## TaMoRu3Pt3 (space group P-6m2), Ni substituting for Ru, 1 in 9
r2SCAN+rVV10 results
density of states within about 0.4 eV of the Fermi level: 0.602 states/eV per atom

## tetragonal TiMo8 (space group No. 139), neutral Mo vacancy (V_Mo) (next to 6 Mo and 2 Ti), 27-atom host supercell
r2SCAN results
density of states within about 0.4 eV of the Fermi level: 0.677 states/eV per atom

## tetragonal La2CoCuC (space group No. 123), neutral Co self-interstitial (Co_i), 30-atom host supercell
PBEsol results
density of states within about 0.4 eV of the Fermi level: 0.601 states/eV per atom

## hexagonal La3TiBi5 (space group No. 193)
PBEsol results
density of states within about 0.4 eV of the Fermi level: 0.498 states/eV per atom

## Mg3RuRh2Sn3 (space group P-62m)
HISS results
density of states within about 0.4 eV of the Fermi level: 0.345 states/eV per atom

## trigonal ZrTa2Pt2Se10 (space group No. 156)
HSE06+D3(BJ) results
density of states within about 0.4 eV of the Fermi level: 0.234 states/eV per atom

## tetragonal MoCuAl4 (space group No. 139), neutral Cu vacancy (V_Cu), 24-atom host supercell
r2SCAN results
density of states within about 0.4 eV of the Fermi level: 0.163 states/eV per atom

## Ba3Pd2Ag7 (space group C2/m), neutral Ag interstitial, 36-atom cell
TM results
density of states within about 0.4 eV of the Fermi level: 0.469 states/eV per atom